aqueous [Ru(C2O4)3]³⁻ ion, octahedral, doublet, ligand bound by 6 carboxyl O; ligand, in any protonation state: oxalate
functional: ωB97M-V/SMD//B3LYP-D4 with no outer waters
Ru partial atomic charge (IAO): 1.32 e
mean intrinsic atomic orbital charge per oxalate ligand: -1.44 e
N_α − N_β on Ru: 0.94

S_Cu substitutional defect at the coincidence interface of θ-CuAl2(001) terminated by Al and two graphene layers, 1.08 nm² per solute atom, 3:20 coincidence of surface unit cells, 15° in-plane rotation, strain in graphene of 3.5% and -0.4%
functional: RPBE+D4
remark: not checked against measurements; an idealized interface, with no sites tried inside the graphene; its dispersion energy is unsure; its electronic state is unsure; the solute relaxes over 1 Å off that site
segregation energy from its most stable form, off the lattice sites beside an empty Cu site, in bulk CuAl2 (negative if bound) (most stable site): -2.12 eV

InAlP2 (P-4m2) with Be on 12.5% of the In sites (1.4×10²¹ cm⁻³), ordered alloy, periodic array of neutral dopants, at the undoped r2SCAN lattice, no spin-orbit coupling
functional: r²SCAN
remark: not checked against measurements
cell volume times rms matrix element of the dopant potential between valence states separated by 0.78 Å⁻¹ and lying 0.21 eV from the band edge: 2 eV Å³

gaseous C2F3, name: trifluorovinyl radical
functional: binary-encounter-Bethe (BEB) theory on G0W0 levels//ωB97X-D3(BJ)
remark: not checked against measurements
total electron-impact ionization cross section at 12 eV: 0.0945 Å²
total electron-impact ionization cross section at 15 eV: 0.411 Å²
total electron-impact ionization cross section at 20 eV: 1.17 Å²
total electron-impact ionization cross section at 30 eV: 3.16 Å²
total electron-impact ionization cross section at 50 eV: 5.42 Å²
total electron-impact ionization cross section at 70 eV: 6.36 Å²

elementary step Si2H6_ad → 2 SiH3_ad on Ru(0001) with a Cl precoverage of 5.9 × 10¹⁴ atoms/cm², lateral cell area: 1.02 nm²
functional: harmonic transition-state theory on rev-vdW-DF2
remark: this method missed its lab check on clean surfaces' barriers; an adsorbate has partly split; it may split as it lands; the barrier may be too low, as DFT didn't follow the whole path
log10 of the forward rate constant in s⁻¹ at 200 °C: 8.1
log10 of the forward rate constant in s⁻¹ at 300 °C: 8.9
log10 of the forward rate constant in s⁻¹ at 400 °C: 9.4

loss of one H atom from adsorbed CF3CHO to the Ir(111) surface, leaving CF3CO* and H*, at a nitrogen precoverage of 3.9 atoms per nm², lateral cell area: 1.03 nm²
functional: r²SCAN+rVV10//rev-vdW-DF2
remark: the same calculation in rev-vdW-DF2 missed its lab check on clean surfaces' barriers
reaction barrier measured from the adsorbed reactant: 0.12 eV
reverse barrier referenced to the products adsorbed separately: 0.67 eV

c-Si, zinc-cobalt pair (Zn_{Si}–Co_{i}), charge -1, spin 1, about C3v symmetry, nucleus: Si with 4 Si at 2.36 to 2.39 Å and 1 Co at 2.78 Å, 2.78 Å from the atom with the most spin, mean of 3 alike
functional: r²SCAN on HSE06 geometries
spin-up minus spin-down electron count in the atom's Voronoi cell: -0.005 electrons

SiC (F-43m), interstitial O at the Si core of the Lomer edge dislocation, Burgers vector 1/2⟨110⟩, line along ⟨110⟩, glide plane (001), core structure: 5/7 ring, one defect per 12.3 Å of line
functional: HSE06 on r²SCAN geometries
remark: the same calculation in r2SCAN missed its lab check in Si; the crystal between the cell's cores is strongly sheared
segregation energy to the dislocation for charge state 0, sign chosen so that positive means attraction: 4.41 eV

the aqueous cleavage of the Ta-O bond of TaO(OH)2-OTaO(OH)2 (a cluster model of Ta2O5) by OH⁻, no further explicit waters, etchant at 1 mol/L, hydrolysis
functional: r²SCAN-D4/SMD//B3LYP-D4
remark: this method missed its lab check; the change with temperature is unreliable; rough, as its top isn't a saddle; the metal has fewer neighbors than in many solids, so may react far more easily than its film; the metal may hold too few waters; with so few waters the barrier may be far off; ωB97M-V's barriers on metals are below measured ones; forms with a further bridge, which can be much lower, were left out
log10 k (Eyring, per bond, k in s⁻¹, 80 °C, 1 M etchant): 3.6

ZnO(0001) slab (P6_3mc, hexagonal), wurtzite, 20.9 Å slab relaxed in a 1×1 surface cell, cleaved between planes 1.98 Å apart, O-terminated face (opposite face Zn-terminated), outermost O atom
functional: r²SCAN
remark: may depend on the slab's thickness
outward displacement from the ideal bulk position: -0.28 Å
in-plane displacement from the bulk position: 0.00 Å
QTAIM atomic charge: -1.15 e
minimum O-Zn distance: 1.898 Å

amorphous SiO2 with 4.1 OH/nm², reaction O-H* + O-WCl5* → (O)2WCl4* + HCl (later ligand exchange; following O-H* + WCl6 → O-WCl5* + HCl; the grafted W is bonded to one O of the surface), lateral cell area of 1.45 nm²
functional: HSE06-D3(BJ)//r²SCAN+rVV10
remark: r2SCAN+rVV10 missed its lab check on barriers; may be largely strain; one patch of a glass that a learned potential made
energy barrier: 1.94 eV
barrier for the back reaction of the adsorbed products: 1.41 eV

Ni2Si (Pnma, orthorhombic), vacancy-mediated potassium diffusion, Ni sublattice, paired with V_Ni, lattice parameters b < a < c
functional: PBEsol on r²SCAN geometries
remark: the same calculation in r2SCAN missed its lab check; an upper bound
Q at fixed vacancy concentration: 1.07 eV